Computed values

activated complex in the gas-phase protolytic reaction between GaF₃ and CH₃SH that yields Ga(CH₃S)F₂ and HF, on the S = 0 spin surface
functional: ωB97X-D3(BJ)
r_Ga–F (breaking bond): 1.96 Å
MBO of the breaking Ga–F bond: 0.52
r_H–S (breaking bond): 1.64 Å
MBO of the breaking H–S bond: 0.51
interatomic distance R(Ga-S) of the incipient bond: 2.28 Å
BO_Mayer(Ga–S) of the forming bond: 0.83